First-principles data

[transition-state theory on r2SCAN+rVV10] amorphous Al2O3 with 7.2 OH per nm², reaction O-H* + HfCp(OMe)3 → O-Hf(OMe)3* + CpH (HfCp(OMe)3 = (cyclopentadienyl)trimethoxohafnium), 1.11 nm² cell, gas at 10 Pa (remark: this method missed its lab check on sticking probabilities; a higher saddle may lie on the way; a lower path may exist; crowded by its periodic images; one patch of a glass that a learned potential made; other bonds change too; the slab has a lower form; with estimated vibrations): log10(net TOF / s⁻¹) at 150 °C, without competing reactions = 0.8, log10(net TOF / s⁻¹) at 250 °C, without competing reactions = 2.6, log10(net TOF / s⁻¹) at 350 °C, without competing reactions = 1.5, log10(net TOF / s⁻¹) at 450 °C, without competing reactions = 0.5